According to LDA (VWN), Rh3Cr(111) surface [Pm-3m, no. 221] (thickness t = 4.3 Å) (remark: doubtful) has a density of states within about 0.2 eV of the Fermi level of 1.651 states/eV per atom.
According to HSE06, CoGeTe(001) surface [Pbca, no. 61] (thickness t = 16.5 Å) has an ionization energy of 5.26 eV.
At the HSE06 level, CdIn4Sb4S [R3m] shows a theoretical smallest direct gap of 0.261 eV.
At the r2SCAN+SOC level, an aluminum-for-palladium substitution (4-fold site) in Pd2Si [P31m, no. 157] (1 in every 18 substituted) shows a density of states within about 0.4 eV of the Fermi level of 0.195 states/eV per atom.
At the HSE06 level, Sn4Au5(001) surface [I4/m, no. 87] (thickness t = 6.1 Å) shows a theoretical band gap of 0.00 eV.
At the PBEsol level, AlGa2Co3 [P4/mmm, no. 123] shows a density of states within about 0.4 eV of the Fermi level of 0.584 states/eV per atom.
At the SevenNet-l3i5 (machine-learned potential) level, a sulfur-for-oxygen substitution in antiperovskite SnSr3O [Pm-3m, no. 221] (1 in every 7 substituted) shows a substitution energy of 2.19 eV.
According to PBEsol, a (11-20) slab of InAuSc (thickness t ≈ 9 Å) has a lattice constant a of 3.195 Å, a lattice constant b of 8.061 Å, a mean distance to the nearest neighbour of 2.796 Å and a height between the outermost atoms of 7.912 Å.